Calculated properties

compound & symmetry & method & remark & mixing enthalpy with respect to I4/mmm IrAu$_{2}$Zn$_{5}$ and I4/mmm RhAu$_{2}$Zn$_{5}$ [meV/atom] \\
\hline
IrRhAu4Zn10 & Cmmm & DFT (LDA) & doubtful: it includes the strain energy of another functional's geometry & -0.024 \\